D019 MoRh$_3$ (space group P6$_3$/mmc), r2SCAN structure | HSE06 + Boltzmann transport with a constant mean free path (remark: the same calculation in r2SCAN missed its lab check) | apparent carrier conc. n$_{Hall}$ at 295 K (from magnitude of avg. R$_H$) 6.76 ×10²² cm⁻³ | ratio of Hall mobility to mean free path (in nm) at 295 K 0.977 cm² V⁻¹ s⁻¹
first saddle point along the Si–O bond-breaking path for Si(OH)F$_2$-OSiH$_3$ (SiO$_2$ cluster model) + F⁻ in water, 6 further explicit waters, etchant at 1 mol/L, associative path; at this point: Si-F forms | ωB97M-V/SMD//B3LYP-D4 | Si-O WBO (bond to leaving group) 0.75 | IAO partial charge of the central Si 2.02 e | IAO partial charge of the leaving oxygen atom -1.01 e | Wiberg index of the developing Si···F bond 0.16
the gas-phase reaction GeCl3(dmp) → GeCl3 + dmp, dmp: 3-dimethylaminopropyl | ωB97M(2)//PBE0-D3(BJ) (remark: not checked against measurements) | bond dissociation enthalpy at 298 K 344.6 kJ/mol
amorphous SiO$_2$ with 4.1 OH/nm², reaction [C11H19O2]* + Hf(NMe2)4 → NMe2* + [C11H19O2]Hf(NMe2)3 (Hf(NMe2)4 = tetrakis(dimethylamido)hafnium) at a full inhibitor layer of 2,2,6,6-tetramethyl-3,5-heptanedione (enol) (bound by Hthd + OH* → C11H19O2* + H2O; 1.4 per nm²), 1.45 nm² cell, gas at 10 Pa | transition-state theory on ωB97M-V//r2SCAN+rVV10 (remark: not checked against measurements; a higher saddle may lie on the way; one patch of a glass that a learned potential made; the reference layer relaxed to a lower form; the slab has a lower form; with estimated vibrations) | lg(r$_{net}$ / s⁻¹) per site, competing pathways excluded, T = 150 °C -32.1 | lg(r$_{net}$ / s⁻¹) per site, competing pathways excluded, T = 250 °C -27.0 | lg(r$_{net}$ / s⁻¹) per site, competing pathways excluded, T = 350 °C -23.5
clean Mo(110), MoCl5 adsorbed on a full inhibitor layer of hexanethiol (bound by HexSH → C6H13* + S* + ½ H2; 2.6 per nm²), 1.54 nm² cell | transition-state theory on rev-vdW-DF2//r2SCAN+rVV10 (remark: not checked against measurements; the adsorbed precursor is ionized, so this holds only at about one per cell; with estimated vibrations) | molecular desorption activation energy from the local Arrhenius slope at 400 °C 1.44 eV | lg(k$_{des}$/s⁻¹), molecular desorption, T = 250 °C 2.9 | lg(k$_{des}$/s⁻¹), molecular desorption, T = 400 °C 6.0 | lg(k$_{des}$/s⁻¹), molecular desorption, T = 550 °C 8.0
clean W(110), tetrakis(ethylmethylamido)hafnium adsorbed on a full inhibitor layer of ethanol (bound by EtOH → C2H5O* + ½ H2; 6.7 per nm²), less one molecule per cell,, 1.48 nm² cell | transition-state theory on r2SCAN+rVV10 (remark: not checked against measurements; the reference layer relaxed to a lower form; with estimated vibrations) | lg(k$_{des}$/s⁻¹), molecular desorption, T = 150 °C 11.7
hydroxylated α-Al$_2$O$_3$(0001) surface with 15.3 bridging OH groups per nm², O atom (bonded to W) of intact adsorbed WOF4, coverage 0.73 per nm² | PBEsol ΔSCF on r2SCAN+rVV10 geometries (remark: its lab check passed, but had no case like this; less sure, as electrons probably drifted into a level that the hole pulls down) | O 1s core-electron binding energy (CEBE) from the adsorbate-free substrate's vacuum level on a scale anchored to one measured line 536.63 eV | XPS chemical shift of O 1s from the substrate component 2.29 eV
amorphous InGaZnO4 of low density (4.75 g/cm³), O atom (bonded to 1 In and 2 Ga at 1.86 to 2.23 Å), defect-free, quenched sample 3 | r2SCAN with semicore states (remark: such values missed their lab check; a learned potential made the glass) | ¹⁷O NMR quadrupolar coupling parameter C_Q 5.76 MHz